Crystal & Space group & System & Theory & Remark & Result \\
\hline
zircon-type hafnium(IV) silicate & - & substitutional La on the Hf site (LaHf), charge +1, spin 1, about C1 symmetry, nucleus: O with 1 Si at 1.65 Å and 2 Hf at 2.16 to 2.29 Å, 2.26 Å from the atom with the most spin & DFT-HSE06 & the defect's images may have set the spin's place & spin-up minus spin-down p occupation in the atom's PAW sphere 0.270 electrons \\
O₃ adsorbate on a clean RuO₂(110) substrate & - & coverage 0.85 per nm², reacted: split into O2 (on Ru) and O (on Ru), 1 O-O bond opened & rev-vdW-DF2 & the same calculation in r2SCAN+rVV10 missed its lab check; other products may be lower & reactive adsorption energy from the gas (negative if exothermic) -3.81 eV \\
non-crystalline In–Ga–Zn oxide with [In]:[Ga]:[Zn] = 2:1:2 & - & O atom (bonded to 2 In, 1 Ga and 1 Zn; 3.59 Å from the defect) at an O vacancy (charge +2; the missing O was bonded to 2 In, 1 Ga and 1 Zn; nearest metals Ga at 1.6 Å, Zn at 2.1 Å, In at 2.6 Å, In at 2.8 Å and Zn at 3.4 Å) & DFT-r2SCAN & such values missed their lab check; a learned potential made the glass & ¹⁷O quadrupolar coupling constant C_Q 2.58 MHz; quadrupolar asymmetry 0.52 \\
O-modified Ge(100) (3.1 O atoms/nm² added to the clean p(2×2) buckled-dimer surface) & - & recoil ejection of Ge from the surface, kick along the outward normal to the Ge atom, which has 1 Ge-Ge and 3 Ge-O bonds to the surface and is outermost, 1.28 nm² cell at 0 K, one trajectory after a recoil of 4.322 eV, the departing fragment being the kicked atoms with any ligands that hung on them, less any that have broken away & r2SCAN molecular dynamics & may be off, as the trajectory didn't conserve energy well & retarding force on the leaving fragment at 16.39 fs 3.03 eV/Å; retarding force on the leaving fragment at 34.39 fs 1.44 eV/Å; retarding force on the leaving fragment at 58.39 fs 2.01 eV/Å; retarding force on the leaving fragment at 88.39 fs 0.75 eV/Å; retarding force on the leaving fragment at 124.39 fs -0.02 eV/Å; retarding force on the leaving fragment at 169.39 fs 1.67 eV/Å \\
cubic Y2O3 & Ia-3 & Ag migration by the interstitial mechanism, path: the lowest for long-range travel, charge +1 & DFT-PBEsol & a rival form or path lies close; not checked against measurements & pressure derivative of the migration barrier, dE_m/dP 1.2 Å³; dE_m/dε for in-plane biaxial strain, (001) plane (ε > 0 in tension, min. over orientations) -47 meV/%; strain derivative of the migration barrier for biaxial strain in the (001) plane (tensile positive), maximum over orientations 24 meV/%; (∂Em/∂ε)_min over orientations, uniaxial stress along [110], tension positive -68 meV/%; maximum strain derivative of the migration barrier over orientations, uniaxial stress along [110] (tensile strain positive) 54 meV/% \\
rhombohedral lanthanum aluminum oxide & R3̄c, rhombohedral & Sr-Sr pair (SrLa–SrLa), in its lowest form at each charge & DFT-HSE06 & rough, as the host's stress is far from linear; the pair may not be bound; not checked against measurements & lowest eigenvalue of the elastic dipole tensor in charge state -2, with the Fermi level at the VBM (positive for lattice expansion) -0.4 eV; intermediate principal component of the defect elastic dipole in charge state -2, Fermi energy at the valence-band maximum, positive for a defect that expands the host 1.1 eV; elastic dipole tensor, max. principal value (q = -2, EF at VBM, > 0 for expansion) 4.1 eV \\
amorphous indium gallium oxide with an atomic In:Ga ratio of 3:1 & - & Ga atom (bonded to 4 O; 4.00 Å from the defect) at an O vacancy (charge +2; the missing O was bonded to 2 In and 1 Ga; nearest metals In at 2.3 Å, Ga at 2.3 Å, In at 2.4 Å, Ga at 3.2 Å and In at 3.4 Å) & DFT-r2SCAN & such values missed their lab check; a learned potential made the glass; includes a lasting rearrangement of the glass & ⁷¹Ga quadrupole coupling C_Q (eQV_zz/h) 20.6 MHz; quadrupolar asymmetry 0.68 \\
reaction [Hf(OH)₄(H₂O)₂] + C₅H₉NO₄ ⇌ [Hf(C₅H₇NO₄)(OH)₂(H₂O)₂] + 2 H₂O in aqueous solution & - & ligand, in any protonation state: L-glutamate & r2SCAN-D4/SMD//B3LYP-D4 with no outer waters & not checked against measurements, and ωB97M-V/SMD's mean absolute error on binding constants is 9.3 log units & log K value for the reaction at 25 °C 7.7 \\
bilayer of α-In2Se3-type Al2Se3 (fourfold side down) sliding from AbBcA BaAcB to AbBcA CbBaC stacking & - & sites lettered from the bottom, anions in capitals & DFT (LDA) & not checked against measurements; rough, as the gap is nearly or fully closed; a change to the β form may be easier than sliding & sliding barrier (out of AbBcA BaAcB stacking) 15.05 meV per unit cell; sliding barrier per area (out of AbBcA BaAcB stacking) 1.262 meV/Å²; sliding barrier (out of AbBcA CbBaC stacking) 12.28 meV per unit cell \\
non-crystalline In–Ga–Zn oxide with [In]:[Ga]:[Zn] = 3:2:1 & - & H atom (of a hydroxyl; nearest O at 0.973 and 2.31 Å; its O has Ga at 2.10 Å (which has 5 O), In at 2.14 Å (5 O), In at 2.33 Å (6 O)) at interstitial H (charge -1; as a hydroxyl; nearest metals Ga at 2.6 Å, In at 2.7 Å, In at 2.8 Å, In at 3.0 Å and In at 3.4 Å) & LAK on r2SCAN geometries & such values missed their lab check, which had only other elements; a learned potential made the glass; it may ionize in a larger cell; metals trap two of the electrons, and in HSE06 such forms are almost never as stable as charge +1 & ²H quadrupole coupling constant C_Q 0.275 MHz; quadrupolar asymmetry 0.03 \\
BAs (boron monoarsenide) & F4̄3m, cubic & O_i at the 30° As-core Shockley partial, Burgers vector 1/6⟨112⟩, line along ⟨110⟩, glide plane (111), core structure: glide set, with its core atoms paired along the line, one defect per 13.5 Å of line & HSE06 on r2SCAN geometries & the same calculation in r2SCAN missed its lab check in Si & defect–dislocation binding energy for q = 0, positive for attraction 1.78 eV \\
LiIr3 & Imm2 & - & r2SCAN + SOC & not checked against measurements & λ 0.461; λtr (∥ a) 0.501; λtr along the b axis 0.481; transport electron-phonon coupling constant λtr along c 0.492; ωln (log-averaged phonon frequency) 15.8 meV \\
HfZrO4 & Pc & Cr on Hf's site, polar orthorhombic phase, Hf and Zr in alternate (001) planes, charge 0, spin 1, about C1 symmetry, nucleus: Zr with 7 O at 2.04 to 2.33 Å, 3.34 Å from the atom with the most spin & DFT-HSE06 & hardly checked against measurements for such a metal; the isotropic part lacks core polarization & ⁹¹Zr anisotropic hyperfine coupling constant b (A∥ = a + 2b) -0.53 MHz \\
zinc-blende ZnSe & F-43m & In on Zn's site, charge +1, atom: Zn with 4 Se at 2.44 to 2.49 Å, 4.1 Å from the defect & r2SCAN ΔSCF & such values missed their lab check, which had only other elements & Zn 2p core-level shift relative to the perfect crystal 0.37 eV; initial-state Zn 2p binding-energy shift with respect to the pristine crystal 0.39 eV; final-state relaxation contribution to the Zn 2p BE shift from the perfect-lattice value -0.02 eV \\
cyclo-CCCHCHCH adsorbed on Ir(100) & - & - & rev-vdW-DF2 & - & shortest C–Ir bond length between adsorbate and surface 2.00 angstrom; longest C–C bond in the adsorbed species 1.47 angstrom; intra-adsorbate C–H bond length 1.09 angstrom \\
gaseous TiCl2(NMe2)2 & - & name: dichlorobis(dimethylamido)titanium & binary-encounter-Bethe (BEB) theory on G0W0 levels//ωB97X-D3(BJ) & not checked against measurements & electron-impact TICS at 70 eV 27.7 Å²; electron-impact TICS at 100 eV 26.8 Å²; electron-impact TICS at 200 eV 21.2 Å²; electron-impact TICS at 500 eV 12.4 Å²; electron-impact TICS at 1000 eV 7.49 Å² \\
wurtzite AlN & P63mc & Mg on Al's site next to interstitial H, net spin 0 μB at charge 0 and 1 μB at charge -1, in a metastable form at charge -1 & DD-r2SCAN & one charge is never the lowest (negative U); such values missed their lab check & reorganization energy in charge state 0, from the optimized geometry of charge state -1 3.94 eV \\
a-SiO₂ (1 OH : 6 Si) with a single Ni interstitial & - & charge +1, mean over cells & DFT-r2SCAN & not checked against measurements; the glass is a bond-switching model & migration barrier over 10 Å from the lowest-energy site 1.00 eV \\
bare TiO₂ anatase (101) surface & - & F atom (bonded to 2 Ti of the surface) of reacted NF3 (split into NO (with O from the slab, with no bond to the surface) and 3 × F (on Ti)), coverage 0.86 per nm² & PBEsol ΔSCF on r2SCAN+rVV10 geometries & its lab check passed, but had no case like this; other products may be lower & EB(F 1s) (adsorbate-free surface E_vac = 0, calibrated to one experimental line) 690.44 eV \\
formation of IrH(SiH₂Cl)Cl(CO)₃ from IrH(CO)₃ and SiH₂Cl₂ by gas-phase oxidative addition & - & - & transition-state theory with Eckart tunneling on ωB97M-V//ωB97X-D3(BJ) & this method missed its lab check on rates; may be far slower at low pressure & log₁₀ of the second-order rate constant (cm³ molecule⁻¹ s⁻¹) in the infinite-pressure limit at 100 °C -23.1; log₁₀ of the second-order rate constant (cm³ molecule⁻¹ s⁻¹) in the infinite-pressure limit at 200 °C -21.5; log₁₀ of the second-order rate constant (cm³ molecule⁻¹ s⁻¹) in the infinite-pressure limit at 300 °C -20.5; log₁₀ of the second-order rate constant (cm³ molecule⁻¹ s⁻¹) in the infinite-pressure limit at 400 °C -19.7 \\
amorphous indium zinc oxide with an atomic In:Zn ratio of 1:2 & - & O atom (bonded to 1 In and 3 Zn; 3.97 Å from the defect) at interstitial H (charge +1; as a hydroxyl; nearest metals Zn at 2.4 Å, Zn at 2.5 Å, Zn at 2.6 Å, In at 2.7 Å and Zn at 3.0 Å) & DFT-r2SCAN & such values missed their lab check; a learned potential made the glass & ¹⁷O quadrupolar coupling constant C_Q 2.67 MHz; quadrupolar asymmetry 0.34 \\
the reactant complex of the gas-phase protolysis Al(CH3CH(CH3)O)(CH3)F + HF → Al(CH3CH(CH3)O)F2 + CH4 & - & singlet & ωB97M-V//ωB97X-D3(BJ) & not checked against measurements & enthalpy minus the summed enthalpies of the isolated reactants, all at 298 K -45.8 kJ mol⁻¹ \\
ferroelectric orthorhombic hafnium dioxide & - & Al-vacancy pair (AlHf–VO), charge 0, spin 1/2, on the O site with 4 Hf at a mean 2.18 Å, about C1 symmetry, nucleus: Hf with 6 O at 2.03 to 2.22 Å, 3.5 Å from the atom with the most spin & DFT-HSE06 & the electron may be partly the host's own & Voronoi spin population of the atom 0.213 electrons; Ns↑ − Ns↓ in the atom's PAW sphere 0.003 electrons; spin-up minus spin-down p occupation in the atom's PAW sphere 0.007 electrons; d-orbital spin population in the atom's PAW sphere 0.087 electrons \\
amorphous gallium zinc oxide with an atomic Ga:Zn ratio of 5:1 & - & 60 Ga atoms, defect-free, quenched sample 6 & HSE06 on r2SCAN geometries & such values missed their lab check; a learned potential made the glass & absolute gallium-71 quadrupolar coupling C_Q averaged over all gallium atoms 16.1 MHz; mean absolute ⁷¹Ga C_Q of the 43 GaO4 sites 17.1 MHz; mean absolute ⁷¹Ga C_Q of the 14 GaO5 sites 12.5 MHz; mean absolute ⁷¹Ga C_Q of the 3 GaO6 sites 19.9 MHz \\